DFT results

Within DFT-PBE, FeTaS4 (space group Cmmm, orthorhombic) (+1% equibiaxial strain in (001)) is found to have a density of states within about 0.4 eV of the Fermi energy of 0.639 states/eV per atom, a largest single-site spin moment (m_max) of 1.450 Bohr magnetons, a total energy per atom referenced to zero strain of 1.636 meV/atom and a mean in-plane normal stress in the tension-positive convention of 1.432 GPa. Within DFT-PBEsol, TiVO4 (space group I41md, tetragonal) (+1.5% equibiaxial strain in (001)) is found to have a density of states within about 0.4 eV of the Fermi energy of 0.354 states/eV per atom, a spin polarisation near the Fermi level of 78.89 %, a largest single-site spin moment (m_max) of 0.933 Bohr magnetons, a total energy per atom referenced to zero strain of 5.047 meV/atom and a mean in-plane normal stress in the tension-positive convention of 5.565 GPa.